DFT results

We ran PBEsol on MgNb2O6 (C2/m) and found that its shear modulus is 47 GPa and its Young's modulus is 123 GPa.
We ran r2SCAN on orthorhombic Ba2(O2)2·H2O (Fmm2, #42) and found that its shear modulus is 12 GPa and its Young's modulus is 34 GPa.
When tetragonal Pt2NiGa (I4/mmm, #139) is calculated with r2SCAN, the shear modulus is 76 GPa and the Young's modulus is 205 GPa.
We ran r2SCAN on fluor-topaz (Al2SiO4F2) and found that its shear modulus is 116 GPa and its Young's modulus is 282 GPa. Measurements on it find a Young's modulus of 300 GPa (topaz).
When trigonal Pt2SbTe3 (P-3m1, #164) is calculated with r2SCAN, the shear modulus is 29 GPa and the Young's modulus is 75 GPa.
We ran r2SCAN on monoclinic Sc11Ti13N22 (C2/m, #12) and found that its shear modulus is 169 GPa and its Young's modulus is 406 GPa.
We ran r2SCAN+rVV10 on monoclinic LaNbO4 (C2/c, #15) and found that its shear modulus is 55 GPa and its Young's modulus is 144 GPa.
We ran r2SCAN on Cu3Sc2AlO6 (P63/mcm) and found that its shear modulus is 59 GPa and its Young's modulus is 157 GPa.
When L10 NbIr is calculated with PBEsol, the shear modulus is 117 GPa and the Young's modulus is 309 GPa. Experiment gives NbIr (P4/mmm) a Young's modulus of 268 GPa (L1_0).
When hexagonal Y3Sc2Sn3 (P6_3/mcm, #193) is calculated with r2SCAN, the shear modulus is 52 GPa and the Young's modulus is 124 GPa.
When tetragonal USiSe (I4/mmm, #139) is calculated with r2SCAN, the shear modulus is 57 GPa and the Young's modulus is 139 GPa.
We ran r2SCAN+rVV10 on orthorhombic PdPt2Sn3S3 (Pca2_1, #29) and found that its shear modulus is 63 GPa and its Young's modulus is 162 GPa.
We ran r2SCAN on Ti3Au2N2 (P-3m1) and found that its shear modulus is 61 GPa and its Young's modulus is 165 GPa.
We ran r2SCAN on Sr3Pd4H12 (Im-3m) and found that its shear modulus is 43 GPa and its Young's modulus is 110 GPa.
When Sc4Zr2Ti3Al19 (Pmmm) is calculated with r2SCAN, the shear modulus is 77 GPa and the Young's modulus is 185 GPa.
When orthorhombic Nd6Zn5 (Immm, #71) is calculated with r2SCAN+rVV10, the shear modulus is 24 GPa and the Young's modulus is 62 GPa.
When trigonal Pb2TeO6 (P312, #149) is calculated with r2SCAN, the shear modulus is 36 GPa and the Young's modulus is 95 GPa.
We ran r2SCAN+rVV10 on trigonal Ta4Nb3Te14 (P3, #143) and found that its shear modulus is 21 GPa and its Young's modulus is 53 GPa.
When orthorhombic SrMgO2 (Pnma, #62) is calculated with r2SCAN, the shear modulus is 68 GPa and the Young's modulus is 169 GPa.
We ran r2SCAN on tetragonal Y4ScPt3 (I4/mcm, #140) and found that its shear modulus is 14 GPa and its Young's modulus is 40 GPa.
When tetragonal FeAl3 (P4_2/mnm, #136) is calculated with r2SCAN, the shear modulus is 82 GPa and the Young's modulus is 201 GPa. When FeAl3 (C2/m) is measured, the Young's modulus is 130 GPa.
We ran r2SCAN on rhombohedral Si5P3H (R3m, #160) and found that its shear modulus is 21 GPa and its Young's modulus is 51 GPa.
We ran r2SCAN+U+rVV10 on NiReAsO7 (P-3) and found that its shear modulus is 47 GPa and its Young's modulus is 115 GPa.
When tetragonal Ra3Ge2Si2Se (I4cm, #108) is calculated with r2SCAN+rVV10, the shear modulus is 22 GPa and the Young's modulus is 54 GPa.